β-cristobalite SiO2 (Fd-3m): theory against experiment

Formation energy. Calculations give -3.127 eV/atom with DFT (LDA), -2.921 eV/atom with DFT-HSE06, -2.787 eV/atom with SevenNet-l3i5 (machine-learned potential), -2.971 eV/atom with MACE-MPA-0 (machine-learned potential), -2.8 eV/atom with DFT-PBE, -2.737 eV/atom with PBEsol+D3(BJ), -2.891 eV/atom with TPSS, -2.852 eV/atom with DFT-PBEsol, -3.082 eV/atom with r²SCAN0, -2.962 eV/atom with MACE-MPA-0+D3(BJ) (machine-learned potential), -2.996 eV/atom with DFT-r2SCAN and -2.834 eV/atom with SevenNet-0 (machine-learned potential). Measurements give -216.1 kcal/mol, or -3.124 eV/atom (formation enthalpy, β-cristobalite, 298 K) and -905.5 kJ/mol, or -3.128 eV/atom (formation enthalpy, high cristobalite, 298 K).